Hf1 S3 Se1 Sn1 in #156, neutral S-on-Sn antisite defect (S_Sn), 24-site supercell, all Δμ = 0 relative to the elemental phases by r²SCAN+D3(BJ) -> ΔEf 3.24 eV
S3 Se1 Ti2 in #156, neutral vacancy on the Se sublattice (V_Se), 24-site supercell, all Δμ = 0 relative to the elemental phases by r²SCAN+D3(BJ) -> ΔEf 2.80 eV
Ga4 Mg1 O8 Zn1 in #216, neutral Zn-on-Ga antisite defect (Zn_Ga), 28-site supercell, all Δμ = 0 relative to the elemental phases by SevenNet-0 (machine-learned potential) -> ΔEf 2.57 eV
Cd1 Pb1 Te2 in #166, neutral Pb-on-Cd antisite defect (Pb_Cd), 28-site supercell, all Δμ = 0 relative to the elemental phases by GGA-PBEsol -> ΔEf -0.16 eV
alpha-TiNBr in Pmmn, neutral Br vacancy, 24-atom cell, from the pure elements by vdW-DF-cx (remark: doubtful: it includes the strain energy of another functional's geometry) -> ΔEf 2.75 eV
Au1 Cr1 S2 in #166, neutral interstitial H (H_i), 32-site supercell, all Δμ = 0 relative to the elemental phases by GGA-PBEsol -> ΔEf 0.44 eV
GaAl2AsSb2 in Cm, neutral Al vacancy, 30-atom cell, from the pure elements by PET-OMAD-S (machine-learned potential) -> ΔEf 2.40 eV
Si4 Ta1 Ti3 in #47, neutral vacancy on the Ti sublattice (V_Ti) (site 1 of 3), 32-site supercell, all Δμ = 0 relative to the elemental phases by GGA-PBE (remark: doubtful: it includes the strain energy of another functional's geometry) -> ΔEf 1.55 eV
Bi1 Sb3 Se1 Te5 in #8, neutral vacancy on the Sb sublattice (V_Sb) (site 2 of 3), 30-site supercell, all Δμ = 0 relative to the elemental phases by r²SCAN+D3(BJ) (remark: doubtful: it includes the strain energy of another functional's geometry) -> ΔEf 1.94 eV
Al1 B4 Mg1 in #71, neutral vacancy on the B sublattice (V_B), 24-site supercell, all Δμ = 0 relative to the elemental phases by GGA-PBEsol -> ΔEf 2.51 eV
rhombohedral Al4C3 in R-3m, neutral C vacancy (6-fold site), 49-atom cell, C-rich by GGA-PBE -> ΔEf 2.98 eV
Cd3Zn3S5Se in P3m1, neutral Zn-on-Cd antisite (site 3 of 3), 36-atom cell, from the pure elements by GGA-PBEsol -> ΔEf -0.46 eV